* monoclinic Zn4Cu2Y3 (C2/m), (001) face, 15.1 Å film: HSE06 hybrid DFT (remark: doubtful: it includes the strain energy of another functional's geometry) surface energy 1.00 J/m²
* tetragonal RhRuSr2Si2 (P-4m2): r2SCAN meta-GGA (remark: doubtful: it relaxed to a cell whose proportions differ from the given one's by over 8%) density of states within about 0.4 eV of the Fermi level 0.510 states/eV per atom, shear modulus (Hill average) 31.10 GPa, Young's modulus (Hill average) 72.66 GPa, elastic constant C11 148.2 GPa, elastic constant C12 42.62 GPa, elastic constant C13 13.69 GPa
* orthorhombic AgPd2Sr5 (Fmmm), neutral Sr vacancy (VSr) (4-fold site), 32-atom cell, from the pure elements: DFT (PBEsol) (remark: doubtful: it relaxed to a cell whose proportions differ from the given one's by over 8%) formation energy 0.81 eV
* TiSi2-type Al2Ru, Sb replacing Ru (SbRu), 1 in 8: DFT-LDA (remark: doubtful: it includes the strain energy of another functional's geometry) substitution energy 5.62 eV
* ScTiPd2 (P4/mmm): BEEF-vdW density of states within about 0.4 eV of the Fermi level 1.190 states/eV per atom
* BaRhTeO6 (P312): MACE-MPA-0 (machine-learned potential) volume 16.0 Å³ per atom
* rhombohedral Cu3NiMg2 (R-3m), neutral Ni antisite on the Cu site (NiCu), 24-atom cell: rSCAN density of states within about 0.4 eV of the Fermi level 0.444 states/eV per atom
* tetragonal Ni2PdPtFe2 (P4/mmm), (101) face, 7.7 Å film: DFT-LDA (remark: doubtful: it includes the strain energy of another functional's geometry) surface energy 2.67 J/m²